DFT (PBEsol) gives InNaSeTe (No. 24) (remark: without LO-TO splitting) a highest-frequency Γ mode without LO–TO splitting of 206 cm⁻¹.